DFT results

Task: estimate the r²SCAN on r²SCAN+rVV10 geometries result for intact adsorbed BH3 on a-Al2O3 functionalized with OH at 7.2 groups/nm² (adsorbate coverage of 0.90 per nm²) (remark: one small patch, and a learned potential made the glass; the surface is metastable, as it has a lower form; a bond of the surface opens).
Answer: shift of the vacuum level by the adsorbate (relative to the adsorbate-free surface) 0.16 eV

Task: estimate the r²SCAN on r²SCAN+rVV10 geometries result for intact adsorbed HfCl4 on H/Si0.5Ge0.5(100)-(2×1) with two H per dimer, one on each atom (adsorbate coverage of 0.82 per nm²) (remark: one random arrangement of the alloy).
Answer: shift of the vacuum level by the adsorbate (relative to the adsorbate-free surface) 0.42 eV